Calculated properties

DFT-r2SCAN predicts that CsRbGa2As2O7 (space group Imm2) has a hole effective mass along the b axis of 1.1 m_e, a mh* along a of 9.3 m_e and a c-axis hole effective mass of 29 m_e. r2SCAN+rVV10 gives NaPbBiO3 (space group P21/m) a hole mass 6° off the ab-plane normal of 1.9 m_e, a hole effective mass along the b axis of 3.5 m_e and a hole effective mass mh* at 6° from [100] of 3.9 m_e.